First-principles data

- orthorhombic Fe3IrPt4 in Pmma, No. 51: DFT-r2SCAN EFG tensor eigenvalue Vzz for Ir -4.98 ×10²¹ V/m², EFG asymmetry parameter η at the Ir site 0.98, modulus of the iridium nuclear quadrupole coupling e²Qq/h 98.2 MHz, highest Ir NQR frequency 56.4 MHz
- Mg3AuAl3Si2 in P-62m, 197Au Mössbauer spectrum: DFT-r2SCAN Au Mössbauer ΔEQ -0.25 mm/s, EFG tensor eigenvalue Vzz for Au -2.32 ×10²¹ V/m², EFG asymmetry parameter η at the Au site 0.00